First-principles data

Compound; Space group; Case; Method; Remark; Result
MgPtAs; F-43m; -; SCAN; -; "D(E) averaged from about 0.2 eV below to about 0.2 eV above E_F 0.397 states/eV per atom; average Fermi velocity 7.593 10⁵ m/s"
CsAuF6; R-3m; -; r²SCAN; -; enthalpy of formation -1.72 eV per atom
SrPdZnGa; R3m; -; PET-OMat-S (machine-learned potential); -; lowest Γ-point phonon frequency excluding acoustic modes (imaginary reported as negative) 69.86 1/cm
NaLiMgTe2; P3m1; -; GGA-PBEsol; -; "elastic modulus C13 13.62 GPa; elastic modulus C33 35.13 GPa; elastic modulus C44 12.28 GPa; VRH Poisson's ratio 0.272; polycrystalline P-wave velocity 3.386 km/s; transverse sound velocity v_t of the polycrystalline aggregate 1.894 km/s"
Ag2ZnTiS4; I-4; -; GGA-PBEsol; -; volume per atom 21.0 Å^3/atom
Cd3ZnSe4; R3m; -; Stillinger-Weber (force field); without LO-TO splitting; highest Γ-point phonon frequency 311 1/cm
LiTi2C; R3m; -; PET-OMat-S (machine-learned potential); -; lowest Γ-point phonon frequency excluding acoustic modes (imaginary reported as negative) 113.3 1/cm
W4SeS3Te4; Cm; -; r²SCAN+D3(BJ); -; "crystal density 8.665 g/cm3; average distance from each atom to its closest neighbor 2.515 angstrom; lattice parameter along the a axis 11.54 angstrom; b-axis length 6.716 angstrom; lattice parameter c 8.303 angstrom; conventional unit-cell parameter β 122.2 deg"
AgHg2I5; P1; -; rev-vdW-DF2; -; hole conductivity effective mass (directional harmonic mean) 0.906 m₀
wolframite-type NiWO4; -; -2% isotropic strain within the (001) plane; r²SCAN; not the ground state; lowest Γ-point phonon frequency excluding acoustic modes (imaginary reported as negative) 97.32 1/cm
K4Ca2Cd2Bi3Sb; Fmm2; -; PET-MAD-S 1.6 (machine-learned potential); -; volume per atom 36.0 Å^3/atom
MgCuIn; F-43m; -; GGA-PBEsol; -; "lowest Γ-point phonon frequency excluding acoustic modes (imaginary reported as negative) 154.4 1/cm; total EPC strength λ 0.287; electron mean free path λ (300 K) 20.01 nm"